When Ca3Al2Si2 in Immm (r2SCAN structure, axes a < b < c) is calculated with hybrid DFT (HSE06), the ballistic conductance per area (across the (001) plane) is 0.0631 ×10¹⁵ S/m², the ballistic conductance per area (across the (100) plane) is 0.263 ×10¹⁵ S/m², the ballistic conductance per area (across the (010) plane) is 0.222 ×10¹⁵ S/m², the ballistic conductance per area (across the (110) plane) is 0.256 ×10¹⁵ S/m², the ballistic conductance per area (across the (101) plane) is 0.258 ×10¹⁵ S/m² and the ballistic conductance per area (across the (011) plane) is 0.218 ×10¹⁵ S/m².

When LiNi2Si in Fm-3m is calculated with RPBE (remark: not checked against measurements), the ballistic conductance per area (across the (001) plane) is 1.11 ×10¹⁵ S/m², the ballistic conductance per area (across the (110) plane) is 1.15 ×10¹⁵ S/m², the ballistic conductance per area (across the (111) plane) is 1.18 ×10¹⁵ S/m² and the ballistic conductance per area (mean over all planes) is 1.15 ×10¹⁵ S/m².

We ran DFT (r2SCAN) on Ta3Ge in I-4 (r2SCAN structure) and found that its ballistic conductance per area (across the (001) plane) is 0.190 ×10¹⁵ S/m², its ballistic conductance per area (across the (100) plane) is 0.237 ×10¹⁵ S/m², its ballistic conductance per area (across the (110) plane) is 0.236 ×10¹⁵ S/m², its ballistic conductance per area (across the (101) plane) is 0.203 ×10¹⁵ S/m² and its ballistic conductance per area (across the (111) plane) is 0.211 ×10¹⁵ S/m².

When LuAl in Pbcm (r2SCAN structure, axes c < a < b) is calculated with LAK, the ballistic conductance per area (across the (111) plane) is 0.337 ×10¹⁵ S/m².

We ran r2SCAN + SOC on cubic Rh₇Sc₄Ge₆ in Im3̄m (r2SCAN-relaxed structure) and found that its ballistic conductance per area (across the (001) plane) is 0.337 ×10¹⁵ S/m², its ballistic conductance per area (across the (110) plane) is 0.352 ×10¹⁵ S/m² and its ballistic conductance per area (across the (111) plane) is 0.355 ×10¹⁵ S/m².

We ran LAK on orthorhombic RhYGe in Pnma (after r2SCAN structural relaxation, unit cell with b < a < c) and found that its ballistic conductance per area (across the (111) plane) is 0.354 ×10¹⁵ S/m².

We ran r2SCAN + SOC on tetragonal HfSb₂ in P4/nmm (r2SCAN-relaxed structure) and found that its ballistic conductance per area (across the (001) plane) is 0.175 ×10¹⁵ S/m², its ballistic conductance per area (across the (100) plane) is 0.448 ×10¹⁵ S/m², its ballistic conductance per area (across the (110) plane) is 0.407 ×10¹⁵ S/m², its ballistic conductance per area (across the (101) plane) is 0.409 ×10¹⁵ S/m² and its ballistic conductance per area (across the (111) plane) is 0.391 ×10¹⁵ S/m².

When L12 ZrPt3 in Pm-3m (r2SCAN structure) is calculated with DFT (PBEsol), the ballistic conductance per area (across the (001) plane) is 0.112 ×10¹⁵ S/m², the ballistic conductance per area (across the (110) plane) is 0.123 ×10¹⁵ S/m² and the ballistic conductance per area (across the (111) plane) is 0.127 ×10¹⁵ S/m².

When orthorhombic Rh₅Si₃ in Pbam (relaxed using the r2SCAN functional, c the shortest axis and b the longest) is calculated with r2SCAN + SOC, the ballistic conductance per area (across the (001) plane) is 0.408 ×10¹⁵ S/m², the ballistic conductance per area (across the (100) plane) is 0.411 ×10¹⁵ S/m², the ballistic conductance per area (across the (010) plane) is 0.284 ×10¹⁵ S/m², the ballistic conductance per area (across the (110) plane) is 0.381 ×10¹⁵ S/m², the ballistic conductance per area (across the (101) plane) is 0.408 ×10¹⁵ S/m² and the ballistic conductance per area (across the (011) plane) is 0.399 ×10¹⁵ S/m².

When tetragonal InCuPt₂ in P4/mmm is calculated with DFT (r2SCAN) (remark: not checked against measurements), the ballistic conductance per area (across the (001) plane) is 0.575 ×10¹⁵ S/m², the ballistic conductance per area (across the (100) plane) is 0.433 ×10¹⁵ S/m², the ballistic conductance per area (across the (110) plane) is 0.439 ×10¹⁵ S/m², the ballistic conductance per area (across the (101) plane) is 0.532 ×10¹⁵ S/m², the ballistic conductance per area (across the (111) plane) is 0.508 ×10¹⁵ S/m² and the ballistic conductance per area (mean over all planes) is 0.494 ×10¹⁵ S/m².

When orthorhombic AuLa₂ in Pnma (after r2SCAN structural relaxation, unit cell with b < a < c) is calculated with LAK, the ballistic conductance per area (across the (001) plane) is 0.246 ×10¹⁵ S/m², the ballistic conductance per area (across the (100) plane) is 0.387 ×10¹⁵ S/m², the ballistic conductance per area (across the (010) plane) is 0.405 ×10¹⁵ S/m², the ballistic conductance per area (across the (110) plane) is 0.418 ×10¹⁵ S/m², the ballistic conductance per area (across the (101) plane) is 0.347 ×10¹⁵ S/m² and the ballistic conductance per area (across the (011) plane) is 0.386 ×10¹⁵ S/m².

When MgAlSi in Pnma is calculated with hybrid DFT (HSE06) (remark: not checked against measurements), the ballistic conductance per area (across the (001) plane) is 0.570 ×10¹⁵ S/m², the ballistic conductance per area (across the (100) plane) is 0.277 ×10¹⁵ S/m², the ballistic conductance per area (across the (010) plane) is 0.651 ×10¹⁵ S/m², the ballistic conductance per area (across the (110) plane) is 0.576 ×10¹⁵ S/m², the ballistic conductance per area (across the (101) plane) is 0.413 ×10¹⁵ S/m² and the ballistic conductance per area (across the (011) plane) is 0.618 ×10¹⁵ S/m².

When HfNiSi in Pnma (r2SCAN structure, axes b < a < c) is calculated with LAK, the ballistic conductance per area (across the (001) plane) is 0.0557 ×10¹⁵ S/m², the ballistic conductance per area (across the (100) plane) is 0.0500 ×10¹⁵ S/m², the ballistic conductance per area (across the (010) plane) is 0.0693 ×10¹⁵ S/m², the ballistic conductance per area (across the (110) plane) is 0.0666 ×10¹⁵ S/m², the ballistic conductance per area (across the (101) plane) is 0.0561 ×10¹⁵ S/m² and the ballistic conductance per area (across the (011) plane) is 0.0672 ×10¹⁵ S/m².

We ran DFT (PBEsol) on orthorhombic AlPd₂Sr₂ in Fdd2 (relaxed using the r2SCAN functional, c the shortest axis and b the longest) and found that its ballistic conductance per area (across the (001) plane) is 0.203 ×10¹⁵ S/m², its ballistic conductance per area (across the (100) plane) is 0.231 ×10¹⁵ S/m², its ballistic conductance per area (across the (010) plane) is 0.312 ×10¹⁵ S/m², its ballistic conductance per area (across the (110) plane) is 0.257 ×10¹⁵ S/m², its ballistic conductance per area (across the (101) plane) is 0.217 ×10¹⁵ S/m² and its ballistic conductance per area (across the (011) plane) is 0.224 ×10¹⁵ S/m².

When θ-Al₂Cu is calculated with TASK (remark: not checked against measurements), the ballistic conductance per area (across the (001) plane) is 1.02 ×10¹⁵ S/m², the ballistic conductance per area (across the (100) plane) is 0.864 ×10¹⁵ S/m², the ballistic conductance per area (across the (110) plane) is 0.833 ×10¹⁵ S/m², the ballistic conductance per area (across the (101) plane) is 0.908 ×10¹⁵ S/m², the ballistic conductance per area (across the (111) plane) is 0.903 ×10¹⁵ S/m² and the ballistic conductance per area (mean over all planes) is 0.893 ×10¹⁵ S/m².

We ran DFT (PBEsol) on LiLaSn2 in Cmcm (r2SCAN structure, axes c < a < b) and found that its ballistic conductance per area (across the (001) plane) is 0.291 ×10¹⁵ S/m², its ballistic conductance per area (across the (100) plane) is 0.285 ×10¹⁵ S/m², its ballistic conductance per area (across the (010) plane) is 0.127 ×10¹⁵ S/m², its ballistic conductance per area (across the (110) plane) is 0.280 ×10¹⁵ S/m², its ballistic conductance per area (across the (101) plane) is 0.266 ×10¹⁵ S/m² and its ballistic conductance per area (across the (011) plane) is 0.286 ×10¹⁵ S/m².

We ran r2SCAN + SOC on AlWB MAB phase (remark: not checked against measurements) and found that its ballistic conductance per area (across the (111) plane) is 0.337 ×10¹⁵ S/m² and its ballistic conductance per area (mean over all planes) is 0.292 ×10¹⁵ S/m².

We ran r2SCAN + SOC on orthorhombic CoZrP in Pnma (after r2SCAN structural relaxation, unit cell with b < a < c) and found that its ballistic conductance per area (across the (111) plane) is 0.0655 ×10¹⁵ S/m².

We ran r2SCAN + SOC on orthorhombic Pd₂B in Pnnm (relaxed using the r2SCAN functional, c the shortest axis and b the longest) and found that its ballistic conductance per area (across the (111) plane) is 0.553 ×10¹⁵ S/m².

When SnTi₂C MAX phase is calculated with DFT (PBEsol) (remark: not checked against measurements), the ballistic conductance per area (across the (0001) plane) is 0.337 ×10¹⁵ S/m², the ballistic conductance per area (across the (10-10) plane) is 0.633 ×10¹⁵ S/m², the ballistic conductance per area (across the (11-20) plane) is 0.634 ×10¹⁵ S/m², the ballistic conductance per area (across the (10-11) plane) is 0.637 ×10¹⁵ S/m² and the ballistic conductance per area (mean over all planes) is 0.570 ×10¹⁵ S/m².

When YPt2Si in Pnma (r2SCAN structure, axes c < b < a) is calculated with DFT (r2SCAN), the ballistic conductance per area (across the (111) plane) is 0.314 ×10¹⁵ S/m².

When ScRh3Si7 in R-3c (r2SCAN structure) is calculated with DFT (PBEsol), the ballistic conductance per area (across the (0001) plane) is 0.0869 ×10¹⁵ S/m², the ballistic conductance per area (across the (10-10) plane) is 0.148 ×10¹⁵ S/m², the ballistic conductance per area (across the (11-20) plane) is 0.146 ×10¹⁵ S/m² and the ballistic conductance per area (across the (10-11) plane) is 0.145 ×10¹⁵ S/m².

We ran DFT (PBEsol) on orthorhombic AlY₂Ge₃ in Pnma (after r2SCAN structural relaxation, unit cell with b < a < c) and found that its ballistic conductance per area (across the (001) plane) is 0.190 ×10¹⁵ S/m², its ballistic conductance per area (across the (100) plane) is 0.382 ×10¹⁵ S/m², its ballistic conductance per area (across the (010) plane) is 0.204 ×10¹⁵ S/m², its ballistic conductance per area (across the (110) plane) is 0.286 ×10¹⁵ S/m², its ballistic conductance per area (across the (101) plane) is 0.364 ×10¹⁵ S/m² and its ballistic conductance per area (across the (011) plane) is 0.203 ×10¹⁵ S/m².

When hexagonal Al₉FeMg₃Si₅ in P6̄2m (r2SCAN-relaxed structure) is calculated with LAK, the ballistic conductance per area (across the (0001) plane) is 0.229 ×10¹⁵ S/m², the ballistic conductance per area (across the (10-10) plane) is 0.241 ×10¹⁵ S/m², the ballistic conductance per area (across the (11-20) plane) is 0.245 ×10¹⁵ S/m² and the ballistic conductance per area (across the (10-11) plane) is 0.243 ×10¹⁵ S/m².

When beta-Ta₂H (r2SCAN-relaxed structure, a < b < c) is calculated with hybrid DFT (HSE06), the ballistic conductance per area (across the (111) plane) is 0.807 ×10¹⁵ S/m².

When rock-salt LuS (r2SCAN-relaxed structure) is calculated with LAK, the ballistic conductance per area (across the (001) plane) is 0.744 ×10¹⁵ S/m², the ballistic conductance per area (across the (110) plane) is 0.813 ×10¹⁵ S/m² and the ballistic conductance per area (across the (111) plane) is 0.839 ×10¹⁵ S/m².

When cubic AlHfAu₂ in Fm3̄m (r2SCAN-relaxed structure) is calculated with LAK (remark: the lattice has imaginary phonons at 295 K in one or more functionals), the ballistic conductance per area (across the (001) plane) is 0.520 ×10¹⁵ S/m², the ballistic conductance per area (across the (110) plane) is 0.548 ×10¹⁵ S/m² and the ballistic conductance per area (across the (111) plane) is 0.583 ×10¹⁵ S/m².

When orthorhombic Ni₄Hf₃Ge₄ in Immm (r2SCAN-relaxed structure, a < b < c) is calculated with LAK, the ballistic conductance per area (across the (111) plane) is 0.217 ×10¹⁵ S/m².

We ran DFT (PBEsol) on tetragonal Ni₂BaP₄ (r2SCAN-relaxed structure) and found that its ballistic conductance per area (across the (001) plane) is 0.361 ×10¹⁵ S/m², its ballistic conductance per area (across the (100) plane) is 0.387 ×10¹⁵ S/m², its ballistic conductance per area (across the (110) plane) is 0.427 ×10¹⁵ S/m², its ballistic conductance per area (across the (101) plane) is 0.399 ×10¹⁵ S/m² and its ballistic conductance per area (across the (111) plane) is 0.419 ×10¹⁵ S/m².

We ran hybrid DFT (HSE06) on orthorhombic Pd₂MgCa₂ in Immm (remark: not checked against measurements) and found that its ballistic conductance per area (across the (001) plane) is 0.444 ×10¹⁵ S/m², its ballistic conductance per area (across the (100) plane) is 0.539 ×10¹⁵ S/m², its ballistic conductance per area (across the (010) plane) is 0.515 ×10¹⁵ S/m², its ballistic conductance per area (across the (110) plane) is 0.549 ×10¹⁵ S/m², its ballistic conductance per area (across the (101) plane) is 0.555 ×10¹⁵ S/m² and its ballistic conductance per area (across the (011) plane) is 0.513 ×10¹⁵ S/m².

We ran r2SCAN + SOC on orthorhombic In₂PtCa in Cmcm (r²SCAN meta-GGA geometry, axes labelled b, c, a from longest to shortest) and found that its ballistic conductance per area (across the (111) plane) is 0.466 ×10¹⁵ S/m².

We ran DFT (PBEsol) on hexagonal PdSrAs in P6₃/mmc (r2SCAN-relaxed structure) and found that its ballistic conductance per area (across the (0001) plane) is 0.171 ×10¹⁵ S/m², its ballistic conductance per area (across the (10-10) plane) is 0.572 ×10¹⁵ S/m², its ballistic conductance per area (across the (11-20) plane) is 0.591 ×10¹⁵ S/m² and its ballistic conductance per area (across the (10-11) plane) is 0.537 ×10¹⁵ S/m².